First-principles data

zinc oxide (ZnO), As_Zn, net charge +1 per defect, number density 1 x 10^20/cm^3, scattering by free charge carriers excluded; HSE06 (partly with r2SCAN force constants) + T-matrix and Boltzmann transport (remark: the same calculation in r2SCAN missed its lab check on dopants that give free carriers; the longest shear waves are probably too slow); average phonon-defect scattering rate at 0.5 THz due to the mass difference only: 0.00023 ns⁻¹; average phonon-defect scattering rate at 1 THz due to the mass difference only: 0.0036 ns⁻¹
Ir(111) with a terrace Br density of 1.0 per nm², etch step *Ir + *Br → IrBr(g) (the Ir is an adatom, and takes Br from the terrace), cell area 1.02 nm²; r2SCAN+rVV10; QTAIM charge of the reacting Br atom in the transition state: -0.30 e